Simulation summary

With DFT-r2SCAN, we obtain for Cd on the Si site (Cd_Si) in 3C-silicon carbide (remark: this charge state isn't settled) a Bader charge of the Cd atom in charge state +1 of 0.81 e. With r²SCAN+rVV10, we obtain for Cd on the Ge site (Cd_Ge) in alpha-germanium monotelluride a Bader charge of the Cd atom in charge state 0 of 0.61 e.